First-principles data

[r²SCAN] dimagnesium titanate in P4322, tetragonal: self-trapped hole (STH) binding energy = 0.758 eV, self-trapped hole level depth = 2.24 eV
[r²SCAN] delafossite copper indium oxide in R-3m, rhombohedral (remark: no self-trapped carrier was found): self-trapped hole (STH) binding energy = 0.00 eV